Calculated properties

F–Cl pair (neutral atoms, isolated), lowest-energy state found, classical scattering from the repulsive branch, F incident on Cl at rest, as a function of laboratory energy; scalar-relativistic r2SCAN (remark: not checked against measurements); −(1/N)(dE/dx)_n at E = 154 eV: 144 eV Å²; −(1/N)(dE/dx)_n at E = 461 eV: 260 eV Å²; −(1/N)(dE/dx)_n at E = 1536 eV: 385 eV Å²; −(1/N)(dE/dx)_n at E = 4608 eV: 459 eV Å²
isolated system of two neutral hafnium atoms, lowest electronic state found, classical scattering by the repulsive part of the potential, Hf striking Hf at rest, by laboratory energy; scalar-relativistic r2SCAN (remark: not checked against measurements); −(1/N)(dE/dx)_n at E = 200 eV: 503 eV Å²; −(1/N)(dE/dx)_n at E = 600 eV: 1010 eV Å²; −(1/N)(dE/dx)_n at E = 2000 eV: 2060 eV Å²; −(1/N)(dE/dx)_n at E = 6000 eV: 3700 eV Å²